| Compound | System | Theory | Remark | non-local dispersion part of the adsorption energy [eV] |
|---|---|---|---|---|
| Hf(NMe2)4 adsorbed on fluorinated rutile SnO2(110), with 4.7 terminal F and 4.7 bridging F per nm² | coverage 0.78 per nm², intact | r2SCAN+rVV10 | a lower structure may have been missed; at best metastable, as a reacted form is lower in r2SCAN+rVV10 | -0.83 |